Simulation summary

P on a lattice site in Se (selenium) (Pm-3m, cubic) (1 in 32) was studied in DFT-r2SCAN, where its lattice parameter a equals 2.806 angstrom, its ⟨d⟩ from the doped site to its 6 NNs equals 2.653 angstrom and its relative change in mean atomic volume equals -0.890 %. Zr4BN2 (P21/m, monoclinic) was studied in DFT-HSE06 (remark: doubtful: the average over energy may be far from the value at the Fermi level itself, and can even change the other way), where its near-Fermi-level density of states (DOS, window half-width ≈ 0.4 eV) equals 0.295 states/eV per atom. Within DFT-PBEsol, the (11-20) Ru2Ni2Cu3 surface (R3m, rhombohedral) (5.1 Å film) is found to have a vacuum work function of 4.54 eV. Within DFT-PBEsol, ordered SrCaMg0.5Cd0.5P2 (Cm, monoclinic) is found to have a formation energy of -1.03 eV atom⁻¹. the (11-20) Ti4C2AsP surface (P-6m2, hexagonal) (4.7 Å film) was studied in DFT-PBEsol, where its surface energy γ equals 2.48 J m-2. Within r2SCAN+D3(BJ)-ATM, a neutral Ge monovacancy in AgCuHgGeSe4 (I-4, tetragonal) (32-atom cell) is found to have a computed largest E_g near the Fermi energy of 0.234 eV and a computed E_LUMO − E_HOMO of 0.000 eV. Within HISS, TaSi2 (tantalum disilicide) (P3112, trigonal) is found to have a near-Fermi-level density of states (DOS, window half-width ≈ 0.4 eV) of 0.233 states/eV per atom. Within DFT-HSE06, a 2D form of CaSn2Br6 (C2/m, monoclinic) (2 layers) is found to have an electron affinity of 3.77 eV. Sc6Al2O (Fm-3m, cubic) was studied in DFT-HSE06, where its bulk modulus B equals 84 GPa. Within DFT-PBEsol, TaCo4Al5 (P4/mmm, tetragonal) (remark: without LO-TO splitting) is found to have a top zone-centre optical mode of 413 cm-1. A neutral Ag monovacancy in Ti2AgAl3 (Amm2, orthorhombic) (36-atom cell, from the pure elements) was studied in DFT-PBEsol, where its ΔE_f equals 1.88 eV. Ge substituting for Sb (site 4 of 5) in Ga6PSb5 (P3m1) (1 in 15) was studied in r2SCAN+rVV10, where its computed E_LUMO − E_HOMO equals 0.000 eV. Within r2SCAN+rVV10, Mo substituting for Ni in HfNi2Si2 (I4/mmm) (1 in 10) is found to have a near-Fermi-level density of states (DOS, window half-width ≈ 0.4 eV) of 0.520 states/eV per atom. Within r2SCAN+D3(BJ)-ATM, Ti3Au3Zn3AlGa2 (P-1, triclinic) is found to have a formation energy of -0.39 eV atom⁻¹. Nb3V3CoRh (R3, rhombohedral) was studied in PET-OMat-S (machine-learned potential), where its bulk modulus B equals 198 GPa. Within r2SCAN+D3(BJ), Mg substituting for Si in ilmenite-type zinc metasilicate (R-3, rhombohedral) (1 in 14) is found to have a cell spin magnetic moment of 2 μB and a largest atomic spin magnetic moment of 0.139 μB. Within vdW-DF2, P substituting for S in CuAlSSe (I212121, orthorhombic) (1 in 8) is found to have a cell spin magnetic moment of 0.927 μB and a largest atomic spin magnetic moment of 0.142 μB. Within LAK, CaYPt4Sn2 (P-6m2) is found to have a near-Fermi-level density of states (DOS, window half-width ≈ 0.4 eV) of 0.449 states/eV per atom. Within DFT-PBEsol, HfSe4 (P4/mcc, tetragonal) is found to have a near-Fermi-level density of states (DOS, window half-width ≈ 0.4 eV) of 0.182 states/eV per atom, a Hill shear modulus of 33.77 GPa, a Young's modulus E in the Hill approximation of 77.93 GPa, a C11 of 101.8 GPa, a C12 of 18.16 GPa and a C13 of -0.80 GPa. In experiments on Nb3Ga (Pm-3n), the band gap is 0 eV (A15, a metal, no gap). A15 Nb3Ga was studied in DFT-HSE06, where its computed E_g equals 0.00 eV. Within HSE03+SOC, Zr3Ti3Sn2Pb (P-62m) is found to have a computed E_g of 0.00 eV. Ba substituting for Sr in cubic perovskite strontium metasilicate (1 in 8) was studied in DFT-PBEsol, where its substitution energy E_sub equals 1.24 eV. Within HLE16, Mo substituting for Ti in tetragonal magnesium orthotitanate (1 in 4) is found to have a computed largest E_g near the Fermi energy of 1.987 eV and a computed E_LUMO − E_HOMO of 0.227 eV. A neutral Y vacancy (site 2 of 4) in Y4ScSe7 (Cm) (36-atom cell, from the pure elements) was studied in DFT-PBEsol, where its ΔE_f equals 3.09 eV.